Simulation summary

elemental silicon, complex of an interstitial Cu atom and a substitutional In dopant (Cuᵢ–In_Si), charge 0
functional: r²SCAN
remark: such values missed their lab check; one k-point can split like atoms by about 0.3 eV; the frozen core may make Si's shifts 10 to 20% too large
initial-state Si 2p core-level shift (CLS) in binding energy vs. pristine bulk, mean over 3 atoms 4.9 Å from the defect centre: -0.10 eV
initial-state Si 2p core-level shift (CLS) in binding energy vs. pristine bulk, mean over 2 atoms 5.7 Å from the defect centre: 0.18 eV

beta-trisilicon tetranitride, complex of an O substitutional on N and a C substitutional on Si (O_N–C_Si), charge +1, on the N site with 3 Si at 1.73 Å
functional: r²SCAN
remark: such values missed their lab check
initial-state Si 2p core-level shift (CLS) in binding energy vs. pristine bulk, mean over 2 atoms 3.2 Å from the defect centre: 0.76 eV
initial-state Si 2p core-level shift (CLS) in binding energy vs. pristine bulk, mean over 2 atoms 3.5 Å from the defect centre: 0.69 eV
initial-state N 1s core-level shift (CLS) in binding energy vs. pristine bulk, mean over 2 atoms 3.7 Å from the defect centre: 0.31 eV
initial-state N 1s BE shift vs. pristine bulk (one atom, 3.9 Å from defect center): 0.21 eV

α-quartz SiO2 in P3221, Zr on Si's site next to interstitial Na, charge +1
functional: r²SCAN
remark: such values missed their lab check
initial-state Si 2p BE shift vs. pristine bulk (one atom, 4.1 Å from defect center): 1.03 eV
initial-state O 1s BE shift vs. pristine bulk (one atom, 4.2 Å from defect center): 0.99 eV
initial-state Si 2p BE shift vs. pristine bulk (one atom, 4.3 Å from defect center): 0.99 eV

4H-carborundum, complex of an interstitial H atom and an O substitutional on C (Hᵢ–O_C), 4H polytype, charge +1, on the C site with 4 Si at 1.88 to 1.90 Å
functional: r²SCAN
remark: such values missed their lab check; the frozen core may make Si's shifts 10 to 20% too large
initial-state Si 2p BE shift vs. pristine bulk (one atom, 1.6 Å from defect center): 1.39 eV
initial-state Si 2p BE shift vs. pristine bulk (one atom, 2.0 Å from defect center): 0.49 eV
initial-state Si 2p ΔBE referenced to the defect-free host (1 atom, distance to defect center 2.3 Å, algebraic minimum over 2 nonequivalent sites at that distance): 1.10 eV
Si 2p BE shift vs. defect-free bulk in the initial-state approximation (single atom 2.3 Å from the defect centre, higher-valued of 2 environments at this distance): 1.17 eV
initial-state Si 2p core-level shift (CLS) in binding energy vs. pristine bulk, mean over 2 atoms 3.3 Å from the defect centre: 0.38 eV